{"formula": "amorphous oxide with a metal composition of In:Ga:Zn = 3:1:1", "case": "Zn atom (bonded to 4 O; 3.40 Å from the defect) at interstitial H (charge -1; as H on metal; nearest metals In at 1.9 Å, In at 2.0 Å, In at 2.7 Å, Zn at 2.9 Å and In at 3.2 Å)", "xc": "LAK on r2SCAN geometries", "remark": "such values missed their lab check; a learned potential made the glass; usually not the lowest form at this charge; includes a lasting rearrangement of the glass", "electric quadrupole interaction constant C_Q(⁶⁷Zn) [MHz]": 32.7}